Q: What does r²SCAN give for Hf2ZrTiO8 (No. 160) (at 6 GPa)?
A: The volume is 10.2 Å³/atom.

Task: estimate the PBE result for CaCu5-type lanthanum pentanickel (No. 191) ((0001) biaxial strain, ε = +0.8%).
Answer: net moment 0.22 μB/atom

Q: What does r²SCAN give for Sn3SeTe2 (No. 12)?
A: The mean distance from the Sn site to its 6 nearest neighbours is 3.129 Å.

Task: estimate the PBE result for strontium gallium tantalate (Sr2GaTaO6) (No. 12).
Answer: mean distance from the Ga site to its 6 nearest neighbours 2.012 Å

Q: What does PET-MAD-S 1.6 (machine-learned potential) give for Ca3PSb (No. 25) ((010) biaxial strain, ε = -2.25%)?
A: The lowest optical phonon at the zone centre (negative if imaginary) is 78.40 cm⁻¹.

Q: What does PBEsol give for InGaAlSb3 (No. 156)?
A: The density is 5.180 g/cm³, the mean distance to the nearest neighbour is 2.684 Å, the lattice constant a is 4.430 Å, the lattice constant c is 10.88 Å and the mean distance from the Sb site to its 4 nearest neighbours is 2.716 Å.

Task: estimate the PBEsol result for Ge3Si3N8 (No. 146) ((10-10) biaxial strain, ε = -2.4%).
Answer: mean electron mass 0.43 m_e

Q: What does LDA give for a 2D form of Zr2HfSnTe8 (in-plane εxx = εyy = +0.8%) (remark: doubtful)?
A: The density of states within about 0.2 eV of the Fermi level is 0.336 states/eV per atom.